DFT results

DFT-r2SCAN predicts that GaAl7N8 (Cm) (remark: signs depend on the cell's orientation) has a bare electronic contribution to r11 of -0.49 pm/V, a bare electronic contribution to r21 of -0.07 pm/V, a bare electronic contribution to r31 of -0.07 pm/V, a bare electronic contribution to r53 of -0.07 pm/V and a bare electronic contribution to r62 of -0.06 pm/V.

DFT-r2SCAN predicts that aluminum phosphate (AlPO4) (No. 82) (remark: signs depend on the cell's orientation) has a bare electronic contribution to r13 of -0.11 pm/V and a bare electronic contribution to r51 of -0.11 pm/V.

r2SCAN and r2SCAN+rVV10 gives NaSnN (sodium tin nitride) (No. 186) (remark: signs depend on the cell's orientation) a bare electronic contribution to r33 of -1.09 pm/V.

DFT-r2SCAN predicts that 14H-silicon carbide (No. 156) (remark: signs depend on the cell's orientation) has a bare electronic contribution to r33 of -0.99 pm/V, a bare electronic contribution to r13 of 0.55 pm/V and a bare electronic contribution to r51 of 0.53 pm/V.

DFT-r2SCAN predicts that Al2AsP (I-42d) (remark: signs depend on the cell's orientation) has a bare electronic contribution to r41 of 1.40 pm/V and a bare electronic contribution to r63 of 1.40 pm/V.

DFT-r2SCAN gives Al2Cu2TeS3 (No. 5) (remark: signs depend on the cell's orientation) a bare electronic contribution to r22 of 0.83 pm/V, a bare electronic contribution to r63 of 0.25 pm/V, a bare electronic contribution to r52 of 0.24 pm/V, a bare electronic contribution to r43 of -0.09 pm/V, a bare electronic contribution to r61 of 0.70 pm/V and a bare electronic contribution to r41 of 0.24 pm/V.